Simulation summary

We ran PBEsol on rescaled r2SCAN geometries on cleavage through a sheet of Cu on Ru sites in the (0001) plane of ruthenium (P63/mmc) (Cu areal density 7.9 nm⁻², i.e. 1 per 2 in-plane primitive cells, uncharged cell, interlayer spacing 2.13 Å at the cut) (remark: not checked against measurements; may be of another magnetic state) and found that its change in work of separation per Cu solute atom vs. the undoped crystal, without surface relaxation is -0.87 eV, its σ_max of the rigid traction–separation curve (estimated at the r²SCAN peak position) is 35.2 GPa and its peak traction change Δσ_max/σ_max,0 relative to the pure crystal (estimated at the r²SCAN peak opening) is -16.4 %.